Calculated properties

* CuAuPd4, (110) slab, ca. 12 Å thick, outermost gold exchanged for silver: r2SCAN electronic DOS in a window of about ±0.2 eV centered on the Fermi energy 1.193 states/eV per atom